{"formula": "ordered K0.25Rb0.75LiTe", "sg": "Amm2, #38", "xc": "HISS", "calculated band gap [eV]": 3.42}